DFT results

DFT-r2SCAN gives C in Fd3̄m (triaxial tension, σ1 = σ2 = σ3) a hydrostatic tensile stress at a mean linear strain of 12% of 79.8 GPa, a hydrostatic tensile stress at a mean linear strain of 14% of 82.8 GPa, a hydrostatic tensile stress at a mean linear strain of 16% of 84.1 GPa, a hydrostatic tensile stress at a mean linear strain of 18% of 84.1 GPa, a hydrostatic tensile stress at a mean linear strain of 20% of 83.0 GPa and a hydrostatic tensile stress at a mean linear strain of 22% of 81.1 GPa.
DFT-PBEsol gives Ru in P6₃/mmc (triaxial tension, σ1 = σ2 = σ3) a hydrostatic tensile stress at a mean linear strain of 0.8% of 7.83 GPa, a hydrostatic tensile stress at a mean linear strain of 2% of 17.8 GPa, a hydrostatic tensile stress at a mean linear strain of 4% of 30.6 GPa, a hydrostatic tensile stress at a mean linear strain of 6% of 39.5 GPa and a hydrostatic tensile stress at a mean linear strain of 8% of 45.3 GPa.
DFT-r2SCAN predicts that Si₃N₄ in P6₃/m (β-Si₃N₄ type, hydrostatic tensile loading) has a hydrostatic tensile stress at a mean linear strain of 0.8% of 5.82 GPa, a hydrostatic tensile stress at a mean linear strain of 2% of 13.5 GPa, a hydrostatic tensile stress at a mean linear strain of 4% of 23.9 GPa, a hydrostatic tensile stress at a mean linear strain of 6% of 31.6 GPa, a hydrostatic tensile stress at a mean linear strain of 8% of 37.2 GPa and a hydrostatic tensile stress at a mean linear strain of 10% of 41.1 GPa.